Calculated properties

## Zn3STe2 in Cm, (010) surface, 18.9 Å film
PBE results
surface energy: 0.22 J/m²

## phenacite-type Ge3N4, N_i⁰, 28-site supercell, μ_Ge at the Ge-rich limit
MACE-MPA-0 (machine-learned potential) results
formation energy: 4.09 eV

## (110) face-centered cubic Ti surface, 5.7 Å thin film
rev-vdW-DF2 results
remark: doubtful: it includes the strain energy of another functional's geometry
surface energy: 2.09 J/m²
expt.: Ti (P63/mmc): mean surface energy = 1.7 J/m²

## Hf4 S3 Se1 Te4, two-dimensional crystal
PET-OMat-S (machine-learned potential) results
remark: doubtful: the cell and its end members may not have kept one structure
energy of mixing from HfSeTe and HfSTe as such sheets: -0.458 meV/atom

## (10-10) hexagonal-diamond Ge surface in #194, 10.4 Å film with H-terminated surfaces
LDA results
electron affinity: 3.11 eV

## Ti2SnGeO8 in Immm
PBEsol results
remark: doubtful: the cell and its end members may not have kept one structure
energy of mixing from TiSnO4 and TiGeO4 in the Cmmm structure: 7.625 meV/atom

## Bi3 Sb1 Se3 Te3 in #8
PBE+D3(BJ) results
mean distance from Se to its 3 nearest neighbours: 2.870 Å

## S3 Sn1 Sr1 in #62
HSE06@PBE results
theoretical band gap: 1.46 eV